DFT results

With LAK on r2SCAN geometries, we obtain for an O atom (bonded to 2 Ga and 1 Zn; 2.83 Å from the defect) at an O vacancy holding one H (charge +1; as H on metal; the missing O was bonded to 1 In and 3 Zn; nearest metals Zn at 1.9 Å, Zn at 1.9 Å, Zn at 2.3 Å, In at 2.4 Å and Ga at 3.6 Å) in amorphous InGaZnO4 generated with a cooling rate of 270 K/ps (remark: such values missed their lab check; a learned potential made the glass; the sign means little, as η is near 1) a quadrupole coupling C_Q of ¹⁷O of 2.55 MHz.